crystal	symmetry	theory	DOS within ~0.4 eV of E_F [states/eV per atom]	spin polarization ratio near the Fermi energy [%]	maximum atom-resolved spin moment [Bohr magnetons]
Co4PdPt2Mn2	C2/m	DFT (r2SCAN)	0.699	-52.04	3.688